Calculated properties

WGeSi (110) [I4mm], film thickness 13.9 Å / WC / calculated band gap E_g 0.00 eV
barium titanium niobium oxide Ba2TiNbO6 [P4/mmm] / PBE / average volume per atom 13.6 Å^3/atom
moncheite (PtTe2), I atom occupying a Te lattice site, on 1 of 18 sublattice sites / PET-MAD-S 1.6 (machine-learned potential) (remark: doubtful: it includes the strain energy of another functional's geometry) / substitution energy E_sub 0.41 eV
Heusler LiPd2Ge [Fm-3m], neutral vacant Pd site, 32-atom supercell, elemental reference states / PBEsol / energy of formation 0.79 eV